formula  space group  functional  modulus of elasticity in shear [GPa]  Young modulus [GPa]
Ti2Co3RhIn2  P42/mcm, no. 132  r2SCAN meta-GGA  81  208
Ti3Ni2Al  Fd-3m, no. 227  r2SCAN meta-GGA  63.6  168